Computed values

At the DFT (LDA) level, the orthorhombic elemental selenium(110) surface in Pbam (film thickness 14.5 Å) (remark: doubtful: it includes the strain energy of another functional's geometry) shows a surface energy of 0.25 J/m^2. Experimentally, Se (P3121) has a mean surface energy of 0.291 J/m² (sessile drop).
According to DFT-r2SCAN, the orthorhombic Cu1 Na2 O2(010) surface in Immm (film thickness 4.5 Å) has a density of states within about 0.2 eV of the Fermi energy of 0.188 states/eV per atom, a spin polarization near the Fermi level of 92.21 % and a maximum local spin moment of 0.489 μB.
At the DFT-PBE level, the (010) surface of In3AlGaN2Sb3 in Cm (4.0 Å film) shows a mean nearest-neighbour (NN) spacing of 2.192 Å, a film thickness measured between the outermost atomic centers of 4.493 Å and a shortest interatomic distance of 1.826 Å.
At the revPBE level, a nanosheet of rhombohedral vanadium trichloride in R-3 (2-layer-thick film) shows a density of states within about 0.2 eV of the Fermi energy of 0.983 states/eV per atom, a spin polarization near the Fermi level of 100 % and a maximum local spin moment of 1.822 μB.